Computed values

| formula | space group | case | functional | remark | result |
|---|---|---|---|---|---|
| reaction CNH* → NH* + C* on Si-terminated hexagonal MoSi2(10-11) | - | - | optB88-vdW//rev-vdW-DF2 | the same calculation in rev-vdW-DF2 missed its lab check | activation energy from the adsorbed reactant 1.37 eV |
| amorphous indium gallium zinc oxide with an atomic ratio of In:Ga:Zn = 2:2:1 | - | Zn atom (bonded to 4 O; 3.47 Å from the defect) at interstitial H (charge -1; as a hydroxyl; nearest metals Zn at 2.2 Å, In at 2.5 Å, In at 2.6 Å, Ga at 2.7 Å and Zn at 2.7 Å) | r2SCAN | such values missed their lab check; a learned potential made the glass; metals trap two of the electrons, and in HSE06 such forms are almost never as stable as charge +1; includes a lasting rearrangement of the glass | ⁶⁷Zn quadrupolar coupling constant C_Q -17.3 MHz; asymmetry ηQ of the quadrupole coupling tensor 0.66 |
| cubic strontium titanium trioxide | #221 | Cr-for-Ti substitution (Cr_Ti) | r2SCAN with HSE06 band edges | such peaks were too low in GaN; this method missed its lab check on levels | free-to-bound emission peak (radiative electron capture, initial q = 0) 0.96 eV |
| the product complex of the gas-phase ligand exchange NbCl5 + Al(CH3)3 → Nb(CH3)Cl4 + Al(CH3)2Cl | - | singlet | ωB97X-D3(BJ) | - | entropy minus the summed entropies of the isolated reactants, all at 1 bar and 298 K -169.7 J/(mol K); Cl–Al bond length (additional bond between the reactants) 2.31 angstrom; Cl-Al Mayer bond order (extra bond between the reactants) 0.57; sum of Hirshfeld charges on the atoms of the first reactant 0.08 e |
| 3R-moly disulfide | #160 | Si-for-Mo substitution (Si_Mo) | r2SCAN+rVV10 with HSE06 band edges | - | zero-phonon line (ZPL) for hole capture at q = -2 0.76 eV; E_rel (h⁺ capture at q = -2) 0.03 eV; emission linewidth at 300 K for hole capture by the -2 charge state 0.09 eV |
| an isolated pair of neutral Rh and La atoms | - | lowest electronic state found, classical scattering by the repulsive part of the potential, by centre-of-mass energy | scalar-relativistic r2SCAN | not checked against measurements | momentum transfer cross-section σmt at a collision energy of 100 eV 4.93 Å²; momentum transfer cross-section σmt at a collision energy of 300 eV 3.39 Å²; momentum transfer cross-section σmt at a collision energy of 1000 eV 1.99 Å²; momentum transfer cross-section σmt at a collision energy of 3000 eV 1.08 Å² |
| (32-52) twin boundary of WC-structured TaN | - | - | r2SCAN | not checked against measurements | grain boundary energy 2.850 J m⁻²; grain-boundary free volume per unit area 0.41 angstrom |
| hydrogenated amorphous Si network (H₁₂Si₁₀₈) in which 10% of the atoms are H | - | reaction Si-Si + H2O → Si-OH + H-Si of one molecule with one Si-Si bond, at one 2.45 Å bond picked for a low transition state, with the attacked Si bonded to 1 H and 3 Si, and the leaving Si to 4 Si at angles of 109°, 119° and 122° to the bond | PBE0-D3(BJ) on r2SCAN+rVV10 geometries | the same calculation in r2SCAN+rVV10 missed its lab check on reaction energies; a learned potential made the glass; some cells of the glass have a lower form; includes a settling of the glass itself | net reaction energy E_rxn (reference: molecule in vacuum and empty glass matrix, negative values favorable) -1.89 eV |
| dangling bond of Si3≡C• type near the SiO₂ interface with both polar faces of 4H-SiC (model 3) | - | 0.9 Å into the 4H-SiC from its (000-1) carbon-face interface with SiO₂ (interface 2) | HISS | one site in one model; one charge is only metastable; the same calculation in HSE06 failed its lab check | +1/0 trap level above the valence band edge of 4H-SiC -0.13 eV |
| alpha-aluminum(III) oxide | #167 | defect pair of a F-for-O substitution and a C-for-Al substitution (F_O–C_Al), charge 0, atom: F with 3 Al at 1.84 to 2.09 Å, part of the defect | r2SCAN | - | F Bader charge q (ground state) -0.92 e |
| a-SiO₂ (4.1 F/nm²) | - | Cl atom (bonded to Si of the surface) of reacted BCl3 (split into BCl2 (on O) and Cl (on Si)), adsorbed at a surface density of 0.69 × 10¹⁴ per cm² | PBEsol ΔSCF on r2SCAN+rVV10 geometries | its lab check passed, but had no case like this; one small patch, and a learned potential made the glass; the surface is metastable, as it has a lower form; other products may be lower | Cl 2p3/2 core-level binding energy (CLBE, from the surface's pre-adsorption vacuum level, aligned to one measured peak) 205.98 eV |
| amorphous In-Ga-Zn oxide (In:Ga:Zn = 3:1:2) | - | Zn atom (bonded to 5 O at 2.04 to 2.22 Å), defect-free, quenched sample 6 | r2SCAN | such values missed their lab check; a learned potential made the glass | ⁶⁷Zn quadrupolar coupling constant C_Q -6.7 MHz; asymmetry ηQ of the quadrupole coupling tensor 0.86 |
| the second transition state in the aqueous cleavage of the Si-N bond of Si(NH2)2F-NHSiH3 (a cluster model of silicon nitride) by H3PO4 | - | 3 further explicit waters, etchant at 1 mol/L, associative path; at this point: 2 H transfers | ωB97M-V/SMD//B3LYP-D4 | - | Wiberg bond index (WBI) for the Si-N bond to the departing group 0.80; IAO atomic charge at the Si centre 1.82 e; IAO charge q(N) of the leaving atom -1.18 e |
| the reaction ZnCl* → Zn* + Cl* on Rh(111) | - | - | rev-vdW-DF2 | - | zinc-chlorine distance in the activated complex (bond being broken) 2.54 angstrom; modulus of the imaginary harmonic frequency of the transition structure on a rigid slab 36 1/cm; transition-state net Bader charge of the adsorbate 0.00 e; zero-point vibrational energy correction to the forward reaction barrier -0.01 eV |
| amorphous In-Ga-Zn oxide (In:Ga:Zn = 1:1:2) | - | Ga atom (bonded to 4 O; 3.71 Å from the defect) at interstitial H (charge -1; as H on metal; nearest metals Zn at 1.5 Å, In at 2.0 Å, In at 3.3 Å, Zn at 3.6 Å and In at 3.7 Å) | r2SCAN | not checked against measurements; a learned potential made the glass; usually not the lowest form at this charge; includes a lasting rearrangement of the glass; without the cell's charged background, about 0.2 eV higher per unit of positive charge; with the core hole its sign may differ | Ga 1s XPS binding energy shift (initial-state approximation) referenced to the mean of all Ga sites in the defect-free film 0.17 eV; initial-state Ga 1s core-level binding energy shift relative to the same atom in the defect-free structure -0.14 eV |
| Al substituting for Ni at the asymmetric 52.2° grain boundary (3 -4 0)/(2 -11 10) (Σ75) in CsCl-type NiAl | - | lowest arrangement found, 6.5 antisite atoms per nm² | PBEsol | not checked against measurements; may depend on the cell's size | mean energy of segregation per antisite defect from a substitutional lattice site in bulk NiAl (negative if exothermic) -1.15 eV |